DFT results

Within HISS, Li on Ga's site in beta-Ga2O3 in C2/m (on the Ga site with 4 O neighbours at a mean 1.84 Å, net spin 1 μB at charge -1 and 0 μB at charge -2, in a metastable form at charge -2) is found to have a generalized coordinate change ΔQ, charge states -1/-2 of 2.57 amu^½ Å and a maximum atomic displacement between charge states -1 and -2 of 0.22 Å.

vacancy-compensated Be-doped Pca2₁ ZrO2, Be on 3.12% of cation sites and vacancies on 1.56% of O sites ((001) film, εxx = εyy = +2%, single SQS cell (Zr31BeO63)) was studied in LDA (remark: not checked against measurements), where its cell parameter a equals 5.312 Å, its b-axis lattice parameter equals 5.135 Å and its c-axis lattice parameter equals 4.960 Å.